formula & system & theory & remark & result \\
\hline
Si(001)-2×1:H with one Sn substituent at the partner site of the first atom's dimer & reaction H* + H* → H2(g) (recombinative desorption) at neighbouring atoms of two dimers in one row (Si-H and Si-H), surface supercell of 2.36 nm² & transition-state theory on rev-vdW-DF2//r²SCAN+rVV10 & r2SCAN+rVV10 missed its lab check on barriers & log k (base 10, s⁻¹), 400 °C -1.3; log k (base 10, s⁻¹), 600 °C 2.3; log k (base 10, s⁻¹), 800 °C 4.5; log k (base 10, s⁻¹), 1000 °C 6.1 \\
H/Si0.5Ge0.5(100)-(2×1) at a coverage of one H on each dimer atom & etch step (*Ge)(*GeH)(*Si)SiF + HF(g) + H2O(g) → (*Ge)(*GeH)SiF2 + *SiH + H2O(g) (HF breaking the Si-Si back bond, with H2O as the proton's relay), Si site, nearest neighbors before the step: F 1.61 Å, Si 2.36 Å, Ge 2.40 Å, Ge 2.46 Å, bond broken: 2.36 Å, cell area: 1.22 nm² & transition-state theory on RPBE//r²SCAN+rVV10 & r2SCAN+rVV10 missed its lab check on barriers; one random arrangement of the alloy & log10 of the elementary-step rate constant in s⁻¹ from the adsorbed state at T = 25 °C -13.1; log10 of the elementary-step rate constant in s⁻¹ from the adsorbed state at T = 250 °C -2.8 \\
otherwise hydrogen-terminated Si(001) 2x1 surface & reaction SiHCl3(g) → SiCl3* + H* (dissociative adsorption) at the two atoms of one dimer (bare Si and bare Si), surface supercell of 2.36 nm² & transition-state theory on rev-vdW-DF2//r²SCAN+rVV10 & r2SCAN+rVV10 missed its lab check on barriers & log10 k_ads→TS (k in s⁻¹) at 800 °C 10.3; log10 k_ads→TS (k in s⁻¹) at 1000 °C 10.5 \\
(0001) surface of β-Si3N4 covered by 6.0 NH2 and 6.0 NH per nm² & reaction N-H* + Zr(NEtMe)4 → N-Zr(NEtMe)3* + HNEtMe (first ligand exchange), surface supercell of 1.50 nm² & transition-state theory on ωB97M-V//r²SCAN+rVV10 & r2SCAN+rVV10 missed its lab check on barriers & log10 k_ads→TS (k in s⁻¹) at 100 °C 2.2; log10 k_ads→TS (k in s⁻¹) at 200 °C 4.4; log10 k_ads→TS (k in s⁻¹) at 300 °C 5.8; log10 k_ads→TS (k in s⁻¹) at 400 °C 6.8 \\
α-cristobalite SiO2(101) with 4.9 single silanols per nm² & etch step (*O)3Si(OH) + HF(g) + HF(g) → (*O)3SiF + HF(g) + H2O(g) (HF replacing OH, with a second HF as the proton's relay), 1.63 nm² cell & transition-state theory on rev-vdW-DF2//r²SCAN+rVV10 & r2SCAN+rVV10 missed its lab check on barriers; the products lie above the transition state & log10 k_ads→TS (s⁻¹) at 25 °C, adsorbed state as reactant -0.9; log10 k_ads→TS (s⁻¹) at 250 °C, adsorbed state as reactant 4.4; log10 k_ads→TS (s⁻¹) at 600 °C, adsorbed state as reactant 7.1 \\
Ge(110), with one H on each top Ge atom & etch step (*Ge)(*GeH)2GeF + HF(g) + H2O(g) → (*Ge)(*GeH)GeF2 + *GeH2 + H2O(g) (HF breaking the Ge-Ge chain bond, with H2O as the proton's relay), 1.36 nm² cell & transition-state theory on r²SCAN+rVV10 & this method missed its lab check on barriers & log10 of the elementary-step rate constant in s⁻¹ from the adsorbed state at T = 25 °C -23.3; log10 of the elementary-step rate constant in s⁻¹ from the adsorbed state at T = 250 °C -8.3; log10 of the elementary-step rate constant in s⁻¹ from the adsorbed state at T = 600 °C -0.3 \\
monoclinic HfO2(-111) ALD starting surface with 2.3 terminal hydroxyls and 2.3 bridging hydroxyls (OH) per nm² & reaction O-Hf(NEtMe)3* → O-HfH(NEtMe)2* + MeN=CHMe (β-hydride elimination; following O-H* + Hf(NEtMe)4 → O-Hf(NEtMe)3* + HNEtMe; the grafted Hf is bonded to two O of the surface), surface supercell of 1.31 nm² & transition-state theory on r²SCAN+rVV10 & not checked against measurements; the products lie above the transition state & log k (base 10, s⁻¹), 100 °C -12.5; log k (base 10, s⁻¹), 200 °C -7.1; log k (base 10, s⁻¹), 300 °C -3.5; log k (base 10, s⁻¹), 400 °C -1.0 \\
InAs(110) surface without adsorbates & reaction Mg (adatom) + In (top layer) → Mg (top layer) + In (adatom) (an adatom's exchange into the top layer), surface supercell of 1.57 nm² & transition-state theory on rev-vdW-DF2//r²SCAN+rVV10 & not checked against measurements & log k (base 10, s⁻¹), 400 °C 6.0; log k (base 10, s⁻¹), 550 °C 7.2; log k (base 10, s⁻¹), 700 °C 8.1 \\